Formula & Space group & Method & Result \\
\hline
Mg8CdBe7Te16 (magnesium cadmium beryllium telluride) & I-4, no. 82 & HSEsol & computed band gap Eg 2.78 eV \\
ZrFe2Si2 (zirconium iron silicide) & I4/mmm, no. 139 & DFT (r2SCAN) & calculated density 6.03 g/cm³; decomposition energy ΔEd (compound minus competing phases) -11 meV atom⁻¹; atomisation energy per atom 5.43 eV atom⁻¹; DOS at the Fermi level 0.26 per eV per atom \\